Simulation summary

HSE06 run on SrMgZn2 [R3m] finished: density of states within about 0.2 eV of the Fermi energy = 0.466 states/eV per atom, mean carrier speed at the Fermi energy = 6.702 10⁵ m/s